Simulation summary

compound; symmetry; method; inverse range of the screening [Å⁻¹]
orthorhombic β-lithium aluminate; -; a fit to the RPA's screening (on r2SCAN's bands); 1.38
tetragonal Cd₂SiTe₄; I-4, No. 82; a fit to the RPA's screening (on r2SCAN's bands); 1.16
ScAlF6; R-3; a fit to the RPA's screening (on r2SCAN's bands); 1.44
rhombohedral sodium niobate; R3c, No. 161; a fit to the RPA's screening (on r2SCAN's bands); 1.36
orthorhombic NdLuSc₂O₆; Pmc2₁, No. 26; a fit to the RPA's screening (on r2SCAN's bands); 1.45
hexagonal WMoSe₂S₂; P-6m2, No. 187; a fit to the RPA's screening (on r2SCAN's bands); 1.37
monoclinic Sb₄SeS₆; P2, No. 3; a fit to the RPA's screening (on r2SCAN's bands); 1.19
tetragonal CuZn₂AlTe₄; I-4, No. 82; a fit to the RPA's screening (on r2SCAN's bands); 1.18
rhombohedral BaMg(TeO₃)₂; R-3, No. 148; a fit to the RPA's screening (on r2SCAN's bands); 1.33
triclinic Cs₂Rb₂Te₃S₃; P1, No. 1; a fit to the RPA's screening (on r2SCAN's bands); 1.13
orthorhombic gallium vanadate; Cmcm, No. 63; a fit to the RPA's screening (on r2SCAN's bands); 1.42
Hg3ZnAu8O16; P-4; a fit to the RPA's screening (on r2SCAN's bands); 1.42